HSEsol run on Ti4S2Te5Se, sheet (remark: doubtful: it includes the strain energy of another functional's geometry) finished: ΔE_mix vs. isostructural 2D Ti2SSe3 and 2D Ti2STe3 = -5.726 meV/atom
WC run on ordered TiS0.5TeSe0.5, 2D form (remark: doubtful: it includes the strain energy of another functional's geometry) finished: ΔE_mix vs. isostructural 2D Ti2SSe3 and 2D Ti2STe3 = 2.258 meV/atom